* NiFe (C2/m), (100) surface, 4.1 Å film: LDA electronic DOS in a window of about ±0.2 eV centered on the Fermi energy 1.181 states/eV per atom, spin polarisation in the vicinity of the Fermi level -71.98 %, maximum local spin moment 2.961 Bohr magnetons